Formula  Case  Theory  Remark  log10 uptake-rate ratio, W(110) over Si3N4, at 350 °C (lower bound)  Upper bound for the uptake rate on W(110) relative to that on Si3N4, as log10, at 350 °C
W(110) (bare) against a-Si3N4 terminated by NH2 at 4.3 per nm² and NH at 4.3 per nm²  initial uptake of HfCl4 after the inhibitor benzotriazole (100 Pa; a full layer wherever it stays), precursor partial pressure 10 Pa  transition-state theory on r2SCAN+rVV10 (no better than guessing on published processes)  this method missed its lab check on sticking probabilities; first steps on ideal surfaces, not a film's selectivity; one patch of a glass that a learned potential made; the limits are for a further step that takes 1 s or no time; the slab has a lower form; this approach missed its lab check on selectivity; uptake on Si3N4 is rough; uptake on W(110) may be too high  13.5  16.2